{"formula": "orthorhombic Ga₃MgGeN₅", "sg": "#36", "xc": "r2SCAN meta-GGA", "mean atomic volume [Å³/atom]": 12}
{"formula": "Li3Mg2TaO6", "sg": "C2/m", "xc": "r2SCAN meta-GGA", "density [g/cm3]": 5.11, "energy relative to the most stable decomposition products [meV/atom]": 16, "energy of cohesion [eV/atom]": 5.54}
{"formula": "elpasolite BiNaCs₂Br₆", "case": "(110) facet", "xc": "r²SCAN+rVV10", "ionisation energy [eV]": 6.4}
{"formula": "triclinic Ag₄Na₂₀Ge₇TeSe₂₈", "sg": "#1", "xc": "HSEsol", "mean atomic volume [Å³/atom]": 25}
{"formula": "In2AlN3", "sg": "Cmc21", "xc": "G₀W₀@r²SCAN (with r²SCAN's spin-orbit coupling added)", "calculated spin-orbit-corrected G0W0 minimum direct gap [eV]": 2.20, "calculated direct QP gap minus fundamental QP gap (G_0W_0, SOC included) [eV]": 0.00}
{"formula": "tetragonal Zr₅Ni₆Sn₅ intermetallic", "sg": "#119", "case": "(101) facet, spin-paired calculation", "xc": "r2SCAN meta-GGA", "E_surf [J m⁻²]": 1.9}
{"formula": "WFe2Be", "sg": "Fm-3m", "xc": "r2SCAN meta-GGA", "remark": "the magnetic order is undecided", "magnetic moment [μ_B/atom]": 0.0}
{"formula": "rhombohedral NbZrSrBaO₆", "sg": "#148", "case": "gap: HSE06, wavelength: 589, thickness: 500", "xc": "r²SCAN with independent particles and HSE06's gap, where absorption reaches 1 per μm", "remark": "by direct transitions alone, 0.29 eV above the indirect gap", "photon energy at which the absorption coefficient reaches 1 μm⁻¹ [eV]": 2.32}
{"formula": "monoclinic C₂O₇S", "sg": "#4", "case": "(010) facet", "xc": "r²SCAN+rVV10", "E_surf [J m⁻²]": 0.1}
{"formula": "monoclinic CuK₄Rb₁₃C₁₈O₁₈N₁₈", "sg": "#5", "xc": "HSE06 hybrid DFT", "calculated energy band gap [eV]": 4.9}
{"formula": "CsTaTeO6", "sg": "P4122", "xc": "r2SCAN meta-GGA", "density [g/cm3]": 6.48, "energy relative to the most stable decomposition products [meV/atom]": -84, "energy of cohesion [eV/atom]": 5.28}
{"formula": "trigonal Ag₂GaAl₂C (silver gallium aluminum carbide)", "sg": "#147", "xc": "r2SCAN meta-GGA", "density [g/cm3]": 6.19, "energy relative to the most stable decomposition products [meV/atom]": 154, "energy of cohesion [eV/atom]": 3.86, "DOS(EF) [per eV per atom]": 0.20}